First-principles data

| Formula | Method | Result |
|---|---|---|
| AlGaAs$_{2}$(100) [zincblende (110)]/AlF$_{3}$(10$\bar{1}$4) | r2SCAN+rVV10 with HSE06 band edges | valence band discontinuity ΔE$_{v}$ (positive if higher in the film) 7.21 eV; conduction band discontinuity ΔE$_{c}$ (positive if higher in the film) -1.79 eV |
| I4/mcm Ta2Ni(101) on P-4m2 InGaAs2(100) [zincblende (110)] | r2SCAN+rVV10 | minimum atom–atom distance between film and substrate 2.36 Å; interface dipole Δ -0.225 eV |
| TaB$_{2}$(10$\bar{1}$1) on top of WC(10$\bar{1}$0) | r2SCAN+rVV10 | W$_{sep}$ 3.79 J m-2; minimum atom–atom distance between film and substrate 1.60 Å; Φ(film) − Φ(substrate) -0.946 eV |
| Ca(111) on top of Bi$_{2}$Te$_{2}$Se(0001) | r2SCAN+rVV10 | minimum atom–atom distance between film and substrate 2.92 Å; interface dipole Δ -1.02 eV |